Simulation summary

[B3LYP-D4/C-PCM] first transition state in the aqueous oxidation of the Si-P bond of Si(OH)3-PH2 (a cluster model of phosphorus-doped silicon) by H2O2, 3 further explicit waters, etchant at 1 mol/L, multistep oxidation; at this point: Si-O forms and H transfer: Si–P distance to the leaving group = 2.282 Å, imaginary-mode frequency νi (magnitude) = 512 1/cm, length of the partially formed Si-O bond = 1.960 Å, angle between the forming bond and the leaving-group bond = 86 deg
[B3LYP-D4/C-PCM] first transition state in the aqueous oxidation of the Si-P bond of SiH2(OH)-PH2 (a cluster model of phosphorus-doped silicon) by H2O2 with HF, 3 further explicit waters, etchant at 1 mol/L, its parts already together, multistep oxidation; at this point: Si-O forms and 2 H transfers: Si–P distance to the leaving group = 2.268 Å, imaginary-mode frequency νi (magnitude) = 490 1/cm, length of the partially formed Si-O bond = 1.979 Å, angle between the forming bond and the leaving-group bond = 92 deg
[B3LYP-D4/C-PCM] third transition state in the aqueous cleavage of the Si-P bond of SiH2(OH)-PH2 (a cluster model of phosphorus-doped silicon) by water (helped by H3PO4), 3 further explicit waters, etchant at 1 mol/L, associative path; at this point: Si-P breaks and 4 H transfers: Si–P distance to the leaving group = 2.852 Å, imaginary-mode frequency νi (magnitude) = 61 1/cm